Calculated properties

HSE06 hybrid DFT predicts that orthorhombic Pb3Si2C3 (Fmm2) has a computed band-gap energy of 0.00 eV. HISS gives SrYB2O6 (R-3) (remark: doubtful: the average over energy may be far from the value at the Fermi level itself, and can even change the other way) a DOS near EF (about ±0.2 eV) of 0.698 states/eV per atom.